Simulation summary

crystal; space group; method; remark; result; lab value
CsRbSr2F6; Fm-3m, #225; HSE06 hybrid DFT; -; calculated band gap 8.06 eV; -
Ni2TiIn; Fm-3m, #225; r2SCAN meta-GGA; -; calculated band gap 0.00 eV; -
H7P3O5Cl2; P1, #1; r2SCAN+D4; -; calculated least direct gap 5.12 eV; -
SrTiO3; R-3c; an optimally tuned hybrid with spin-orbit coupling; -; calculated band gap 3.67 eV; SrTiO3 (cubic perovskite, Pm-3m): band gap 3.2 eV
Rb3Pt2Ag; Ibam, #72; r2SCAN+rVV10; -; formation energy 0.30 eV per atom; -
CaIr4Zn2Ge2; I4mm; r2SCAN meta-GGA; -; volume 15.9 Å³ per atom; -
Tl3PrTe4; R-3m, #166; r2SCAN meta-GGA; 4f moments left out; magnetic moment 0.00 μB per atom; -
Zr2O; P312, #149; r2SCAN meta-GGA; -; "density 6.85 g/cm³; energy above competing phases 28 meV/atom; cohesive energy 6.70 eV/atom; states at Fermi level 0.39 per eV per atom"; -